{"compound": "CoNi₂Pt", "space_group": "I4/mmm", "method": "r2SCAN", "density of electronic states at εF [per eV per atom]": 1.05}